DFT results

We ran DFT (PBE) on monoclinic TaTiO4 (P21/c) and found that its computed band gap Eg is 0.0 eV.